Calculated properties

* a-Al2O3 with 7.2 F atoms/nm², etch step *AlF2 + HCl(g) → *AlF2-Cl + H (on 1 O) (HCl splitting its H-Cl bond), at a site with one Al that starts bonded to F at 1.65, F at 1.72, O at 1.79 and O at 1.82 Å, 1.11 nm² cell: r2SCAN+rVV10 (remark: one patch of a glass that a learned potential made; one site of one small amorphous model; the surface is metastable, as it has a lower form) length of the new Al-Cl bond in the product 2.21 Å